Calculated properties

compound, functional, La-C distance to the leaving ligand in the reactant [Å], total Wiberg-Mayer bond order to the leaving ligand, relaxed force constant of the bond that breaks [N/m], Bader charge on the leaving ligand in the reactant [e], electronic dissociation energy to unrelaxed fragments [kJ/mol]
gas-phase reaction LaCp2(vinyl) → LaCp2 + vinyl, PBE0-D3(BJ), 2.441, 0.78, 137, -0.62, 351